Calculated properties

When the aqueous cleavage of the Si-O bond of Si(OH)-O at a corner of the prism Si6O9, on the edge between its two triangles, whose other corners bear H (a cluster model of SiO2) by HF with H3O⁺ (3 extra explicit H2O, [preassociated etchant] = 1 M, associative mechanism) is calculated with ωB97M-V/SMD//B3LYP-D4 (remark: this method missed its lab check), the electronic energy ΔE of the prereaction complex referenced to the free reactants is -36.9 kJ mol⁻¹, the electronic energy of the first transition structure (Si–F formation accompanied by H transfer) measured from the reactants at infinite separation is -10.9 kJ mol⁻¹, the electronic energy of the adduct intermediate relative to the separated reactants is -22.9 kJ mol⁻¹, the ΔE(TS2, Si–O cleavage + H transfer) vs. separated reactants is 2.1 kJ mol⁻¹ and the electronic energy of the post-reaction complex with respect to the separated reactants is -55.1 kJ mol⁻¹.
We ran ωB97M-V/SMD//B3LYP-D4 on the aqueous cleavage of the Si-O bond of Si(OSiH3)2(CH3)-OSiH3 (a cluster model of a low-k organosilicate) by water (helped by H2PO4⁻) (3 additional explicit H₂O, etchant at 1 mol L⁻¹, associative reaction path) (remark: this method missed its lab check) and found that its electronic energy ΔE of the prereaction complex referenced to the free reactants is -33.9 kJ mol⁻¹, its electronic energy ΔE of the first TS (formation of the silicon-oxygen bond) with the isolated reactants as zero is 10.9 kJ mol⁻¹, its Eel(INT1, adduct) − Eel(separated reactants) is 2.9 kJ mol⁻¹, its electronic energy ΔE of the second TS (transfer of H) measured from the separated reactants is 20.3 kJ mol⁻¹, its electronic energy of the adduct intermediate IM2 with respect to the separated reactants is 14.8 kJ mol⁻¹ and its relative electronic energy of TS3 (Si–O scission with H transfer, separated reactants = 0) is 24.0 kJ mol⁻¹.
When the aqueous cleavage of the Si-N bond of Si(NH2)2-NH in the ring Si(NH2)2NH(SiH2NH)2 (a cluster model of silicon nitride) by HF with H3O⁺ (3 further explicit waters, etchant at 1 mol/L, its parts already together, associative path) is calculated with ωB97M-V/SMD//B3LYP-D4 (remark: this method missed its lab check), the electronic energy ΔE of the prereaction complex referenced to the free reactants is -103.0 kJ mol⁻¹, the electronic energy ΔE of the first TS (formation of the silicon-fluorine bond) with the isolated reactants as zero is -98.4 kJ mol⁻¹, the Eel(INT1, adduct) − Eel(separated reactants) is -173.4 kJ mol⁻¹, the electronic energy of TS2 (Si–O bond formation) relative to separated reactants is -149.5 kJ mol⁻¹, the electronic energy of the adduct intermediate IM2 with respect to the separated reactants is -171.7 kJ mol⁻¹ and the E_rel of TS3 (2 H transfers, electronic energy, zero at isolated reactants) is -139.4 kJ mol⁻¹.
When the aqueous hydrolysis of [B(OH)₂F-F]⁻ at its B–F bond with the help of HF (3 additional explicit water molecules, 1 M etchant, dissociative pathway) is calculated with ωB97M-V/SMD//B3LYP-D4 (remark: this method missed its lab check), the electronic energy ΔE of the prereaction complex referenced to the free reactants is -50.6 kJ mol⁻¹, the electronic energy of the first transition state relative to the separated reactants (B-F breaks and H transfer) is -6.9 kJ/mol, the electronic energy of the intermediate relative to the separated reactants (with the bond broken and nothing in its place) is -24.5 kJ/mol, the electronic energy of the second transition state relative to the separated reactants (B-O forms and H transfer) is -16.8 kJ/mol and the electronic energy of the post-reaction complex with respect to the separated reactants is -24.7 kJ mol⁻¹.
We ran ωB97M-V/SMD//B3LYP-D4 on the aqueous cleavage of the B-N bond of B(OH)2-NHBH2 (a cluster model of boron nitride) by H3PO4 (3 additional explicit H₂O, etchant at 1 mol L⁻¹, associative reaction path) (remark: this method missed its lab check) and found that its electronic energy ΔE of the prereaction complex referenced to the free reactants is -34.4 kJ mol⁻¹, its electronic energy ΔE of the first TS (formation of the boron-oxygen bond) with the isolated reactants as zero is -1.2 kJ mol⁻¹, its Eel(INT1, adduct) − Eel(separated reactants) is -8.8 kJ mol⁻¹, its electronic energy ΔE of the second TS (transfer of H) measured from the separated reactants is -5.1 kJ mol⁻¹, its electronic energy of the adduct intermediate IM2 with respect to the separated reactants is -18.0 kJ mol⁻¹ and its E_rel of TS3 (4 H transfers, electronic energy, zero at isolated reactants) is 34.7 kJ mol⁻¹.
We ran ωB97M-V/SMD//B3LYP-D4 on Si-H bond cleavage in Si(GeH₃)(OH)₂-H (SiGe cluster model) by aqueous HF₂⁻ (3 additional explicit H₂O, etchant at 1 mol L⁻¹, associative reaction path) (remark: this method missed its lab check) and found that its electronic energy ΔE of the prereaction complex referenced to the free reactants is -49.4 kJ mol⁻¹, its electronic energy of the first saddle point (Si–F bond making with 2 H transfers) relative to the separated-reactant asymptote is -11.7 kJ mol⁻¹, its electronic energy of the adduct intermediate relative to the separated reactants is -38.4 kJ mol⁻¹, its electronic energy change from the separated reactants to the second transition state, in which the Si–H bond is cleaved and H is transferred is -4.5 kJ mol⁻¹ and its electronic energy of the post-reaction complex with respect to the separated reactants is -130.4 kJ mol⁻¹.
We ran ωB97M-V/SMD//B3LYP-D4 on the aqueous cleavage of the Si-O bond of Si(OH)3-OAl(OH)2(H2O) (a cluster model of a silicate of Al) by water (helped by H3PO4) (3 further explicit waters, etchant at 1 mol/L, associative path) (remark: this method missed its lab check; includes the metal's uptake of water; the metal may hold too few waters; forms with a further bridge, which can be much lower, were left out) and found that its electronic energy ΔE of the prereaction complex referenced to the free reactants is -97.6 kJ mol⁻¹, its electronic energy ΔE of the first TS (formation of the silicon-oxygen bond) with the isolated reactants as zero is -37.0 kJ mol⁻¹, its Eel(INT1, adduct) − Eel(separated reactants) is -40.6 kJ mol⁻¹, its electronic energy ΔE of the second TS (transfer of H) measured from the separated reactants is -31.0 kJ mol⁻¹, its electronic energy of the adduct intermediate IM2 with respect to the separated reactants is -38.0 kJ mol⁻¹ and its electronic energy of the hydrogen-transfer transition state (TS3) referenced to the infinitely separated reactants is -23.8 kJ mol⁻¹.
We ran ωB97M-V/SMD//B3LYP-D4 on Ge-Ge bond cleavage in GeH(OH)₂-GeH₃ (a cluster model of germanium) by HF₂⁻ in aqueous solution (3 additional explicit H₂O, etchant at 1 mol L⁻¹, associative reaction path) (remark: this method missed its lab check) and found that its electronic energy ΔE of the prereaction complex referenced to the free reactants is -46.5 kJ mol⁻¹, its electronic energy ΔE of the first TS (formation of the germanium-fluorine bond) with the isolated reactants as zero is -15.6 kJ mol⁻¹, its Eel(INT1, adduct) − Eel(separated reactants) is -23.6 kJ mol⁻¹, its ΔE‡_elec (separated reactants → TS2, Ge–Ge bond rupture) is 58.2 kJ mol⁻¹, its Eel(INT2, bond cleaved, new group on the center) − Eel(separated reactants) is 56.6 kJ mol⁻¹ and its E_rel of TS3 (2 H transfers, electronic energy, zero at isolated reactants) is 69.5 kJ mol⁻¹.
When aqueous-phase Ge–H bond breaking by the HF₂⁻ ion in Ge(GeH₃)₃-H (a molecular model of germanium) (3 more waters included explicitly, 1 mol dm⁻³ etchant, proceeds directly with no adduct) is calculated with ωB97M-V/SMD//B3LYP-D4 (remark: this method missed its lab check), the electronic energy ΔE of the prereaction complex referenced to the free reactants is -26.0 kJ mol⁻¹, the electronic energy of the transition state relative to the separated reactants (Ge-F forms, Ge-H breaks and H transfer) is 82.4 kJ/mol and the electronic energy of the post-reaction complex with respect to the separated reactants is -14.0 kJ mol⁻¹.
We ran ωB97M-V/SMD//B3LYP-D4 on H₃O⁺-assisted cleavage of the Zr–N bond in ZrF₃-NHZr(OH)₃ (a model cluster for the oxidized zirconium nitride surface) by HF in water (with 3 extra waters treated explicitly, 1 mol L⁻¹ preassembled etchant, metal first coordinates the incoming group) (remark: this method missed its lab check; includes the metal's uptake of water; the metal may hold too few waters; forms with a further bridge, which can be much lower, were left out) and found that its electronic energy ΔE of the prereaction complex referenced to the free reactants is -293.6 kJ mol⁻¹, its electronic energy ΔE of the first TS (formation of the zirconium-fluorine bond) with the isolated reactants as zero is -278.4 kJ mol⁻¹, its ΔEel of the intermediate vs. separated reactants (scissile bond intact, new non-aqua ligand on the metal) is -337.4 kJ mol⁻¹, its ΔE(TS2, Zr–N cleavage + H transfer) vs. separated reactants is -269.9 kJ mol⁻¹ and its electronic energy of the post-reaction complex with respect to the separated reactants is -368.0 kJ mol⁻¹.
When Hf–O bond cleavage in Hf(OH)₃-OHf(OH)₃ (a cluster model of HfO₂) by H₂PO₄⁻ in aqueous solution (3 additional explicit water molecules, 1 M etchant, pathway in which the metal first binds the incoming group) is calculated with ωB97M-V/SMD//B3LYP-D4 (remark: this method missed its lab check; includes the metal's uptake of water; the metal may hold too few waters; forms with a further bridge, which can be much lower, were left out), the electronic energy ΔE of the prereaction complex referenced to the free reactants is -138.6 kJ mol⁻¹, the electronic energy ΔE of the first TS (formation of the hafnium-oxygen bond) with the isolated reactants as zero is -147.4 kJ mol⁻¹, the electronic energy of the first intermediate (bond intact, new non-water ligand on the metal) relative to the separated reactants is -157.8 kJ mol⁻¹, the electronic energy ΔE of the second TS (transfer of H) measured from the separated reactants is -156.0 kJ mol⁻¹, the ΔEel of INT2 vs. separated reactants (scissile bond intact, new non-aqua ligand on the metal) is -205.6 kJ mol⁻¹ and the E_rel of TS3 (2 H transfers, electronic energy, zero at isolated reactants) is -149.5 kJ mol⁻¹.
When Si–O scission by aqueous F⁻ in borosilicate glass modeled as the SiF₃–OB(OH)₂ cluster (3 additional explicit H₂O, etchant at 1 mol L⁻¹, associative reaction path) is calculated with ωB97M-V/SMD//B3LYP-D4 (remark: this method missed its lab check), the electronic energy ΔE of the prereaction complex referenced to the free reactants is -54.8 kJ mol⁻¹, the Eel(INT1, adduct) − Eel(separated reactants) is -115.2 kJ mol⁻¹, the electronic energy of TS2 (Si–O bond formation) relative to separated reactants is -93.2 kJ mol⁻¹, the electronic energy of the adduct intermediate IM2 with respect to the separated reactants is -122.1 kJ mol⁻¹, the E_rel of TS3 (3 H transfers, electronic energy, zero at isolated reactants) is -80.6 kJ mol⁻¹ and the electronic energy of the third intermediate (an adduct) with respect to the isolated reactants is -108.8 kJ mol⁻¹.